With ωB97X-D3(BJ), we obtain for the product complex of the gas-phase ligand exchange Ni(Me-amd)2 + AlH3 → NiH(Me-amd) + AlH2(Me-amd) (singlet; Me-amd: N,N'-dimethylacetamidinate) (remark: spin-contaminated) an Al–N separation for the bond created by the reaction of 1.91 Å and a MBO of the Al–N bond that forms in the reaction of 0.76.
With PBE0-D3(BJ)/SMD//B3LYP-D4, we obtain for Si–C bond cleavage by aqueous HF2⁻ in the low-k organosilicate cluster model Si(CH3)(OH)2-CH3 (explicit solvation by 3 further H2O, 1 mol dm⁻³ etchant, by an associative mechanism) (remark: this method missed its lab check; the change with temperature is unreliable) a lg(k/s⁻¹) per bond from Eyring theory at 80 °C and c(etchant) = 1 mol/L of -12.0.
Calculations on the etch step *GaF + *N + HF(g) + H2O(g) → *GaF-F + *N-H + H2O(g), where F is shared with Ga (HF splitting its H-F bond over GaF and N, with H2O as the proton's relay) on GaN(0001) with three F for every four top Ga atoms (N site with initial N–Ga bond lengths of 1.95, 1.97, 1.98 and 1.99 Å, cell area 1.05 nm²) with r²SCAN+rVV10 (remark: other bonds change too; the polar slab has an unscreened field; the saddle covers only a later part of the step) yield a q_Bader(N, reacting atom) at the TS of -1.64 e, a q_Bader(Ga, reacting atom) at the TS of 1.74 e, a q_Bader(F, reacting atom) at the TS of -0.75 e and a q_Bader(O, reacting atom) at the TS of -1.26 e.
Calculations on the band of the bend of CH bonded to two C and Rh (mixed with the C-C stretch of CH bonded to two C and Rh; the highest in wavenumber of 6 such; 2 modes per cell) at the reacting site after the step RuCp2 → Ru(C5H5)* + C5H5* on clean Rh(111) (supercell cross-section 1.0 nm²) with r²SCAN+rVV10 (remark: the product may have lower forms) yield a contribution of the assigned motion to the band of 62 %.
With harmonic transition-state theory on r²SCAN+rVV10//rev-vdW-DF2, we obtain for the reaction RuCp2* → Ru(Cp)* + (Cp)* on Ru(0001) precovered with 3.8 CO per nm² (cell cross-section 1.59 nm^2) (remark: the same calculation in rev-vdW-DF2 missed its lab check on clean surfaces' barriers; any barrier to entering the layer is left out; the saddle is mainly another motion than the bond's breaking; may be too fast, as any rise to the separated fragments isn't counted) a log10 of the reactive sticking coefficient at 300 °C, neglecting site blocking by the layer of -0.2.
Calculations on a vacancy of S next to a vacancy of Zn in zinc-blende ZnS (F-43m) (in its lowest form at each charge) with HSE06 hybrid DFT (remark: not checked against measurements) yield a CTL (0/-2) referenced to the valence band edge, cell volume changed hydrostatically by -1.5% of 2.379 eV, a CTL (0/-2) referenced to the valence band edge, cell volume changed hydrostatically by +1.5% of 2.615 eV, a charge transition level ε(0/-2) relative to the VBM at -2% biaxial strain in the (001) plane, most favorable defect orientation of 2.315 eV, a charge transition level ε(0/-2) relative to the VBM at +2% biaxial strain in the (001) plane, most favorable defect orientation of 2.535 eV, a Fermi level above EV at which the stable charge state changes between 0 and -2, for the lowest-energy defect orientation at -1% strain under uniaxial stress along [110] of 2.419 eV and a Fermi level above EV at which the stable charge state changes between 0 and -2, for the lowest-energy defect orientation at +1% strain under uniaxial stress along [110] of 2.502 eV.
With transition-state theory on RPBE//r²SCAN+rVV10, we obtain for the reaction SiH3* → SiH2* + H* (further dissociation; following SiH3(NiPr2) → SiH3* + NiPr2*; the grafted Si is bonded to one Ge of the surface) on bare Ge(100) with asymmetric dimers in a p(2×2) arrangement (periodic surface cell, 1.28 nm²) (remark: not checked against measurements; a lower path may exist; a spin crossing wasn't calculated; a structure isn't fully relaxed; its electronic state is in doubt) a log10 of the rate coefficient for crossing the barrier, in s⁻¹, at 100 °C of -4.0, a log10 of the rate coefficient for crossing the barrier, in s⁻¹, at 200 °C of -0.4, a log10 of the rate coefficient for crossing the barrier, in s⁻¹, at 300 °C of 2.0 and a log10 of the rate coefficient for crossing the barrier, in s⁻¹, at 400 °C of 3.7.
With r²SCAN+rVV10, we obtain for Pca2₁ HfO2 with La on 6.25% and Nb on 6.25% of the cation sites (on a (001) polar-phase template at +2% epitaxial strain, in its own energetically favored orientation, one Hf28La2Nb2O64 quasirandom configuration) a mean net Bader charge of La of 2.15 e, a mean net Bader charge of Hf of 2.73 e, a mean net Bader charge of Nb of 2.87 e and a mean net Bader charge of O of -1.35 e.
With HSE06 on r²SCAN geometries, we obtain for an O atom (bonded to 1 In and 2 Ga; 2.42 Å from the defect) at interstitial H (charge -1; as H on metal; nearest metals Ga at 1.6 Å, Zn at 1.8 Å, Ga at 2.8 Å, Ga at 2.9 Å and Ga at 3.0 Å) in amorphous oxide with a metal composition of In:Ga:Zn = 1:4:1 (remark: such values missed their lab check; a learned potential made the glass; usually not the lowest form at this charge) a ¹⁷O quadrupole coupling constant (C_Q) of 4.58 MHz.
Calculations on the activated complex through which ReF6 and Al(CH3)2Cl exchange ligands in the gas phase to form ReClF5 and Al(CH3)2F (doublet spin state, step 1 of the 2-step pathway) with ωB97X-D3(BJ) yield an imag. freq. (abs. value) of 104 cm^-1, a Hirshfeld partial charge summed over the first reactant's atoms of 0.11 e and a net spin population (α − β) on the first reactant moiety of 0.98.
Calculations on ferroelectric t-PbTiO3(001) (P4mm) between (001)-oriented copper plates with no voltage across them (thickness 16 cation planes, terminations TiO2 (bottom) and PbO (top), fcc Cu strained to fit the film, abrupt monodomain, upward polarization reached by spontaneous reversal of an initially downward one, plane 1 at the bottom interface) with r²SCAN+rVV10 (remark: not checked against measurements; the electrode is strained by up to 8.7%) yield a mean net Bader charge on the cations of cation layer 7 of 2.31 e, a mean net Bader charge on the cations of cation layer 8 of 1.43 e, a mean net Bader charge on the cations of cation layer 9 of 2.31 e, a mean net Bader charge on the cations of cation layer 10 of 1.43 e, a mean net Bader charge on the cations of cation layer 11 of 2.31 e and a mean net Bader charge on the cations of cation layer 12 of 1.43 e.
With rev-vdW-DF2, we obtain for H2_ads → 2 H_ads on Mo(110) (CO precoverage = 12.5 nm⁻²) (cell cross-section 1.12 nm^2) (remark: this method missed its lab check on clean surfaces' barriers; getting through the layer probably has a higher barrier) a reverse reaction barrier with respect to separately adsorbed products of 1.74 eV.
With transition-state theory on HSE06-D3(BJ)//r²SCAN+rVV10 with a ωB97M-V cluster correction, we obtain for the reaction SiH3Cl(g) → SiH2Cl* + H* (dissociative adsorption) at the two atoms of the upper terrace's last dimer (bare Si and bare Si) on stepped Si(001)-(2×1) with rebonded SB steps, H-terminated except at the reaction site (periodic surface cell, 4.73 nm²) (remark: r2SCAN+rVV10 missed its lab check on barriers) a log10(rate/s⁻¹) per free site from the gas at 1 Torr, 400 °C of 1.6, a log10(rate/s⁻¹) per free site from the gas at 1 Torr, 600 °C of 1.7, a log10(rate/s⁻¹) per free site from the gas at 1 Torr, 800 °C of 1.8, a log10(rate/s⁻¹) per free site from the gas at 1 Torr, 1000 °C of 1.9, a log10 k (s⁻¹) for barrier crossing from the adsorbed state, 400 °C of 8.6 and a log10 k (s⁻¹) for barrier crossing from the adsorbed state, 600 °C of 9.1.
With DFT (PBEsol), we obtain for the band of the bend of OH bonded to two Hf and Mo (the lower in wavenumber of 2 such; 2 modes per cell) at the reacting site after the step N-H* + MoO2Cl2 → N-MoO2Cl* + HCl on aminated monoclinic HfO2(001) with 3.8 bridging NH2 and 3.8 bridging OH per square nanometre (supercell cross-section 1.1 nm²) (remark: such values missed their lab check in r2SCAN+rVV10; the product may have lower forms; less sure, as it couples to atoms that were held) an intensity-weighted centroid of the harmonic frequencies of 579 cm^-1.
With r²SCAN with HSE06 band edges, we obtain for an oxygen interstitial defect in ordered Ga0.75Al0.25P (P-43m) (ordered alloy, under the most favorable growth conditions for the defect, Δμ_O = -4.52 eV relative to the elemental phase) (remark: a lower state may be missing; not checked against measurements) a formation energy at the VBM for charge state 0 of 2.70 eV, a formation energy at the VBM for charge state -2 of 6.88 eV and a defect formation energy at mid-gap of 2.70 eV.
Calculations on osmium incorporated on the titanium sublattice in tetragonal strontium titanate (I4/mcm) (charge -1, spin 1/2, about C4h symmetry, nucleus: O with 1 Ti at 1.90 Å, 1 Os at 1.99 Å and 2 Sr at 2.70 Å, 1.99 Å from the atom with the most spin, mean of 4 alike) with PBEsol on HSE06 geometries (remark: some of the distortion may be the host's own) yield an isotropic hyperfine interaction with the oxygen-17 nucleus of 0.38 MHz, an electron–nuclear dipolar coupling constant T for ¹⁷O (A∥ = A_iso + 2T) of -7.70 MHz, an electric quadrupole interaction constant eQV_zz/h of O-17 of -2.92 MHz and a spin-up minus spin-down electron count in the atom's Voronoi cell of 0.066 electrons.
With r²SCAN + T-matrix and Boltzmann transport, we obtain for chromium incorporated on the zinc sublattice in zinc oxide (charge state +1, 3 unpaired electrons, free-carrier scattering neglected, defect concentration 1 × 10²⁰ cm⁻³) (remark: this method missed its lab check on dopants that give free carriers; the defect's scattering is probably a little low; leaves out scattering by the defect's spin or reorientation) a 300 K lattice thermal conductivity k⊥c of 32.6 W m-1 K-1 and a lattice contribution to the thermal conductivity in the c direction at 300 K of 37.2 W m-1 K-1.
Calculations on beryllium interstitial at the B-core 90-degree Shockley partial in boron arsenide (F-43m) (Burgers vector 1/6⟨112⟩, line along ⟨110⟩, glide plane (111), core structure: glide set, with the double-period reconstruction, one defect per 13.5 Å of line) with r2SCAN meta-GGA (remark: not checked against measurements) yield a charge transition level ε(+2/+1) in the bulk, relative to the VBM of 0.86 eV and a charge transition level ε(+1/0) in the bulk, relative to the VBM of 1.22 eV.
With r²SCAN+rVV10 on rev-vdW-DF2 geometries, we obtain for an ordered monolayer of the alcohol C4H10O (R-OH → RO* + ½ H2, R = butyl) on clean Al(111) (coverage 4.15 molecules nm⁻², 2 per surface cell) (remark: not checked against measurements) a WF of the uncoated surface of 4.15 eV.
Calculations on H3PO4-induced Si–N bond scission at the SiF2-NH unit of the silicon nitride model ring SiF2NH(SiH2NH)3 in water (explicit solvation by 3 further H2O, 1 mol dm⁻³ etchant, by an associative mechanism) with ωB97M-V/SMD//B3LYP-D4 (remark: this method missed its lab check) yield a reactant-complex free energy at 25 °C, referenced to the free reactants of 29.3 kJ/mol, a G_rel of the Si–O bond-forming, H-transfer transition state TS1 (25 °C, zero at separated reactants) of 49.3 kJ/mol, a Gibbs energy change from the separated reactants to the first intermediate (adduct) at 25 °C of -8.0 kJ/mol, a Gibbs free energy of the second intermediate (adduct) relative to the separated reactants at 25 °C of -2.8 kJ/mol, a ΔG‡(TS2) with respect to the separated reactants for Si–N bond scission at 25 °C of 27.0 kJ/mol and a ΔGPC relative to isolated reactants (T = 25 °C) of -36.1 kJ/mol.
With ωB97X-D3(BJ), we obtain for the reactant complex of the gas-phase reaction Ru(cyclo[CHCHCHCHN])(EtCp) + Si(OH)3(Si(OH)3) → Ru(Si(OH)3)(EtCp) + Si(OH)3(cyclo[NCHCHCHCH]) (singlet; second reactant: a molecular model of an oxygen vacancy, which is an Si-Si bond; surface modeled: silica) a S − ΣS(free reactants) at 298 K, 1 bar of -193.7 J/(mol K) and a Hirshfeld partial charge summed over the first reactant's atoms of 0.12 e.
With r²SCAN+rVV10, we obtain for the band of the Si-O stretch of OH bonded to Hf and Si (mixed with the bend of OH bonded to Si; motion of the slab's own bonds; one mode per cell) at the reacting site after the step O-HfCl3* + Me2NNH2 → O-HfCl2(NHNMe2)* + HCl (earlier: HfCl4 binds at O-H and loses Cl as HCl) on α-cristobalite SiO2(101) with 4.9 single silanols per nm² (1.6 nm² cell) (remark: not checked against measurements; the product may have lower forms) an out-of-plane IR intensity per cell of 10 km/mol.
Calculations on Sb-substituted Ti5Si3(0001) (one Si replaced in the terminating Si/Ti plane) with rev-vdW-DF2 yield a signed vertical distance of Sb above the clean slab's top atoms of 0.53 Å, an off-site displacement of Sb of 0.53 Å, a Sb–Ti nearest-neighbour distance of 2.73 Å, a Bader charge on Sb of -1.13 e and a Δr_max (host atoms) of 0.28 Å.
With r2SCAN meta-GGA, we obtain for an O atom (bonded to 3 In and 1 Zn; 3.93 Å from the defect) at interstitial H (charge -1; as a hydroxyl; nearest metals Zn at 2.5 Å, In at 2.6 Å, In at 2.9 Å, In at 2.9 Å and In at 3.0 Å) in amorphous indium-zinc oxide (5:1 In:Zn) (remark: such values missed their lab check; a learned potential made the glass; it may ionize in a larger cell; metals trap two of the electrons, and in HSE06 such forms are almost never as stable as charge +1) a ¹⁷O quadrupole coupling constant (C_Q) of 2.65 MHz and a quadrupolar asymmetry of 0.55.
Calculations on phosphorus incorporated on the silicon sublattice neighboring hafnium incorporated on the silicon sublattice in β-silicon nitride (charge 0, spin 1/2, about C1 symmetry, nucleus: Hf with 5 N at 1.99 to 2.71 Å, part of the defect and with the most spin) with PBEsol on HSE06 geometries (remark: hardly checked against measurements for such a metal; this charge is never the stable one; the orbital term is left out, and may be large; the isotropic part lacks core polarization) yield a ¹⁷⁷Hf Fermi contact hyperfine interaction of 53.0 MHz and a dipolar ¹⁷⁷Hf hyperfine coupling constant T (A∥ = a_iso + 2T) of 15.9 MHz.
With r2SCAN meta-GGA, we obtain for an added N atom (bonded to 1 N at 1.36 Å, 2 Ti at 2.00 to 2.03 Å and 1 Zr at 2.35 Å; 0.7 Å outside the electrode's outer plane) at N on O's site (0.7 Å outside the electrode's outer plane) in a stack of m-ZrO2(010) with TiN(001) top and bottom electrodes and 5.5 additional O atoms per nm² (remark: one small model of the interface; includes a wider rearrangement of the stack; atoms move off their sites) a ground-state net Bader charge on the nitrogen atom of -0.96 e.
Calculations on an O atom (bonded to 1 In and 2 Ga; 3.61 Å from the defect) at an O vacancy holding two H (charge +2; as one H on metal and a hydroxyl; the missing O was bonded to 1 In, 1 Ga and 1 Zn; nearest metals Zn at 1.9 Å, Ga at 2.1 Å, In at 2.9 Å, Ga at 3.3 Å and Ga at 3.3 Å) in amorphous oxide with a metal composition of In:Ga:Zn = 1:2:1 with LAK on r²SCAN geometries (remark: such values missed their lab check; a learned potential made the glass) yield a ¹⁷O quadrupole coupling constant (C_Q) of -3.45 MHz.
Calculations on Sn at the Ru/TiN coincidence phase boundary, (0001) plane of Ru against the N-terminated (111) plane of TiN (on the most strongly compressed Ru site, 1.01 nm²/solute, 16:13 matched surface cells, rotated 13.9°, TiN strained by 0.3%/0.3%) with r2SCAN meta-GGA (remark: not checked against measurements; an idealized interface, with no sites tried inside the TiN) yield a segregation energy relative to a substitutional site in bulk Ru (negative = favorable segregation) of -0.04 eV.
Calculations on a regular Si atom (as a self-trapping site) near the interface of amorphous HfO2 on amorphous SiO2 (interface 1, depth 2.9 Å into a-SiO2, 4 oxygen neighbors) with HSE06 hybrid DFT (remark: one site in one model; one charge is only metastable; a nearby site is lower; not converged with the cell's size; this method missed its lab check) yield a 0/-2 trap level above the valence band edge of amorphous HfO2 of 5.99 eV, a thermodynamic transition level (0/-2), energy below the conduction band minimum of amorphous HfO2 of -0.43 eV, a 0/-2 trap level above the valence band edge of amorphous SiO2 of 6.78 eV, a thermodynamic transition level (0/-2), energy below the conduction band minimum of amorphous SiO2 of 0.69 eV, a -1/-2 trap level above the valence band edge of amorphous HfO2 of 5.69 eV and a thermodynamic transition level (-1/-2), energy below the conduction band minimum of amorphous HfO2 of -0.13 eV.
With r²SCAN+rVV10//rev-vdW-DF2, we obtain for the reaction Ti(C6H6)2* → Ti(cyclo[CCHCHCHCHCH])(C6H6)* + H* on Si-terminated C54-TiSi2(111) precovered with 5.5 I per nm² (cell cross-section 1.82 nm^2) (remark: the same calculation in rev-vdW-DF2 missed its lab check on clean surfaces' barriers; the barrier may be too low, as DFT didn't follow the whole path; it binds differently on the clean surface) a ΔETS relative to the clean surface (gas-phase reference for both) of 0.03 eV.
With B2GP-PLYP-D3(BJ)//ωB97X-D3(BJ), we obtain for the gas-phase dissociative electron attachment e⁻ + Zr(NMe2)3(OSiH3) → Zr(NMe2)3 + SiH3O⁻ (remark: not checked against measurements) a thermochemical threshold at 0 K of 2.81 eV.
With PBEsol ΔSCF on r²SCAN+rVV10 geometries, we obtain for a Si atom (in SiH; bonded to H, and to 3 Pd of the surface) of reacted SiH2I2 (split into SiH (on Pd), H (on Pd) and 2 × I (on Pd)) on clean Pd(111) (surface coverage 0.95 nm⁻²) (remark: not checked against measurements; other products may be lower) an EB(Si 2p3/2) + Φ(adsorbate-free surface) − EB(Si 2p3/2, Si bonded to 2 H and 2 I in SiH2I2 gas) of -2.99 eV.